{"formula": "α-Al2O3", "case": "complex of substitutional N on the O site and substitutional N on the O site (NO–NO), charge +2, spin 1, about C1 symmetry, nucleus: Al with 5 O at 1.83 to 1.98 Å and 1 N at 2.12 Å, 2.9 Å from the atom with the most spin", "xc": "PBEsol on HSE06 geometries", "quadrupole coupling constant C_Q(²⁷Al) [MHz]": 4.59, "atomic spin population (Voronoi partitioning) [electrons]": 0.036}